Formula, Case, Functional, Remark, Result
pristine Ru(0001), "HfCl4 adsorbed on a full inhibitor layer of ethanethiol (bound by EtSH → C2H5S* + ½ H2; 6.3 per nm²), less one molecule per cell,, 1.57 nm² cell, gas at 10 Pa", transition-state theory on optB88-vdW//r²SCAN+rVV10, not checked against measurements; with estimated vibrations, "log10 of the equilibrium fractional coverage by the intact molecule at 250 °C, ignoring reactions -9.9"
amorphous Si₃N₄ with 4.3 NH₂ and 4.3 NH per 100 Å² of surface, "tricarbonyl(1,3-cyclohexadiene)ruthenium adsorbed on a full inhibitor layer of acetylacetone (enol) (bound by Hacac + NH2* → C5H7O2* + NH3; 3.4 per nm²), 1.16 nm² cell, gas at 10 Pa", transition-state theory on ωB97M-V//r²SCAN+rVV10, not checked against measurements; one patch of a glass that a learned potential made; the slab has a lower form; with estimated vibrations, "log10 of the equilibrium fractional coverage by the intact molecule at 250 °C, ignoring reactions -8.5"
a-SiO₂ with an OH site density of 4.1 sites/nm², "HfI4 adsorbed, 1.45 nm² cell, gas at 10 Pa", transition-state theory on ωB97M-V//r²SCAN+rVV10, not checked against measurements; one patch of a glass that a learned potential made; the reference surface relaxed to a lower form; the slab has a lower form, "log10 of the equilibrium fractional coverage by the intact molecule at 250 °C, ignoring reactions -0.8"
a-Al₂O₃ with an OH site density of 7.2 sites/nm², "MoCl5 adsorbed on a full inhibitor layer of iodoethane (bound by EtI + H* → C2H5* + HI; 4.5 per nm²), less one molecule per cell,, 1.11 nm² cell, gas at 10 Pa", transition-state theory on optB88-vdW//r²SCAN+rVV10, not checked against measurements; a better pose may have been missed; one patch of a glass that a learned potential made; the slab has a lower form; with estimated vibrations, "log10 of the equilibrium fractional coverage by the intact molecule at 400 °C, ignoring reactions -7.0"
pristine W(110), "(cyclopentadienyl)tris(dimethylamido)hafnium adsorbed on a full inhibitor layer of butanoic acid (bound by nPrCOOH → C4H7O* + O* + ½ H2; 4.0 per nm²), less one molecule per cell,, 1.48 nm² cell, gas at 10 Pa", transition-state theory on rev-vdW-DF2//r²SCAN+rVV10, not checked against measurements; with estimated vibrations, "log10 of the equilibrium fractional coverage by the intact molecule at 250 °C, ignoring reactions -5.8"
"TiN (100), bare", "MoCl5 adsorbed on a full inhibitor layer of 1,3-dimethylimidazol-2-ylidene (bound by IMe → C5H7N2* + ½ H2; 3.4 per nm²), less one molecule per cell,, 1.78 nm² cell, gas at 10 Pa", transition-state theory on r²SCAN+rVV10, not checked against measurements; its electronic state is in doubt; with estimated vibrations, "log10 of the equilibrium fractional coverage by the intact molecule at 400 °C, ignoring reactions 0.0"
pristine Cu(111), "acetic acid adsorbed, 0.88 nm² cell, gas at 10 Pa", transition-state theory on optB88-vdW//r²SCAN+rVV10, not checked against measurements, "log10 of the equilibrium fractional coverage by the intact molecule at 250 °C, ignoring reactions -7.3"
a-HfO₂ with an OH site density of 6.7 sites/nm², "tetrakis(dimethylamido)hafnium adsorbed on a full inhibitor layer of methanethiol (bound by MeSH + OH* → CH3S* + H2O; 3.3 per nm²), 1.19 nm² cell, gas at 10 Pa", transition-state theory on rev-vdW-DF2//r²SCAN+rVV10, not checked against measurements; one patch of a glass that a learned potential made; with estimated vibrations, "log10 of the equilibrium fractional coverage by the intact molecule at 250 °C, ignoring reactions -14.4"